{"compound": "ScPdBi", "space_group": "F-43m", "system": "temperature: 300, grain: 50", "method": "Boltzmann equation in PET-MAD, on a structure that the potential relaxed and DFT didn't", "proportion of lattice thermal conductivity due to interband phonon tunnelling at 300 K (Boltzmann transport, machine-learned interatomic potential) [%]": 0.74, "τ_4ph⁻¹/τ_tot⁻¹ for heat-carrying phonons at T = 300 K (machine-learned potential, Boltzmann equation) [%]": 7.8, "MLIP-BTE mean free path Λ_50 at 50% thermal conductivity accumulation at 300 K [nm]": 79.1, "a-axis lattice thermal conductivity at 300 K (BTE, machine-learned potential) [W/(m K)]": 9.25, "κ_ph,b (300 K, MLIP + BTE) [W/(m K)]": 9.25, "lattice contribution to the c-axis thermal conductivity at 300 K from Boltzmann transport theory with a machine learning potential (MLP) [W/(m K)]": 9.25}